First-principles data

formula; symmetry; functional; density of states within about 0.2 eV of the Fermi energy [states/eV per atom]
Nb₂W₂C₃N; Fmm2, No. 42; r2SCAN meta-GGA; 0.354